We ran r2SCAN meta-GGA on Ca/Sr site exchange in rhombohedral Sr₆CaZr(BO₃)₆ (space group R3̄) (charge: 0) and found that its defect formation energy E_form of a closely spaced antisite pair is 0.46 eV.
We ran r2SCAN meta-GGA on N/O site exchange in rhombohedral AgNO₃ (space group R3c) (charge: 0) (remark: ends as another defect, in which an exchanged atom lies far from the site that it was given) and found that its defect formation energy E_form of a closely spaced antisite pair is 4.87 eV.
When Hf/Zr site exchange in hexagonal HfZr₅ (space group P6/mmm) (charge: 0) is calculated with r2SCAN meta-GGA, the defect formation energy E_form of a closely spaced antisite pair is 0.01 eV.
We ran r2SCAN meta-GGA on Ga/Zn site exchange in tetragonal Ba₂AgZn₄Ga₃ (space group P4̄m2) (charge: 0) and found that its defect formation energy E_form of a closely spaced antisite pair is 0.00 eV.
We ran r2SCAN meta-GGA on Al and Ge on each other's sites in SrAlGe (space group P-6m2) (charge: 0) and found that its defect formation energy E_form of a closely spaced antisite pair is 0.69 eV.
We ran r2SCAN+rVV10 on Pt/Se site exchange in 1T-PtSe₂ (charge: 0) and found that its defect formation energy E_form of a closely spaced antisite pair is 2.73 eV.
When Mo/Sr site exchange in triclinic SrMo₂O₅(SeO₃)₂ (space group P1̄) (charge: 0) is calculated with r2SCAN+rVV10, the defect formation energy E_form of a closely spaced antisite pair is 3.37 eV.
We ran r2SCAN meta-GGA on Al/Si site exchange in tau7-Fe₂Al₃Si₃ (charge: 0) and found that its defect formation energy E_form of a closely spaced antisite pair is 0.20 eV.
We ran r2SCAN+U on Mn/Si site exchange in pyroxmangite (MnSiO₃) (space group P1̄) (charge: 0) (remark: ends as another defect, in which an exchanged atom lies far from the site that it was given) and found that its defect formation energy E_form of a closely spaced antisite pair is 1.18 eV.
When Bi/Rh site exchange in NiAs-type RhBi (space group P6₃/mmc) (charge: 0) is calculated with r2SCAN meta-GGA, the defect formation energy E_form of a closely spaced antisite pair is 3.85 eV.
When Be/Zn site exchange in tetragonal Zn₃BeS₄ (space group I4̄2m) (charge: 0) is calculated with r2SCAN meta-GGA, the defect formation energy E_form of a closely spaced antisite pair is 0.11 eV.
We ran r2SCAN meta-GGA on Ni/Rh site exchange in tetragonal NiRhP (space group P4/nmm) (charge: 0) and found that its defect formation energy E_form of a closely spaced antisite pair is 0.83 eV.